DFT results

BEEF-vdW run on Ti3Te5 (P-1), neutral Ti vacancy (site 3 of 4), 32-atom cell, Te-rich (remark: doubtful: it includes the strain energy of another functional's geometry) finished: defect formation energy = 0.27 eV